First-principles data

CsBrF2 (R-3m), on the lattice of CsClF2; r2SCAN; average nearest-neighbor distance ⟨dNN⟩: 2.223 angstrom; ⟨dNN⟩ (Br site, 2-fold coordination): 1.969 angstrom
Sr3Sc2O6 (strontium scandium oxide) (I4/mmm), [100]–[001] shear strain: +6.75%; r2SCAN; average nearest-neighbor distance ⟨dNN⟩: 2.134 angstrom; distance from scandium to the closest atom in its first coordination shell: 1.958 angstrom; first-shell Sc bond distance (max.): 2.084 angstrom
PbWS2Se2 (P-3m1), on the lattice of SnWS2Se2; r2SCAN+rVV10; average nearest-neighbor distance ⟨dNN⟩: 2.597 angstrom; ⟨dNN⟩ (Pb site, 6-fold coordination): 2.622 angstrom
Zr4RuSi4 (C2/m), +1.2% shear strain between [010] and [001]; r2SCAN; average nearest-neighbor distance ⟨dNN⟩: 2.551 angstrom; distance from ruthenium to the closest atom in its first coordination shell: 2.379 angstrom; first-shell Ru bond distance (max.): 2.398 angstrom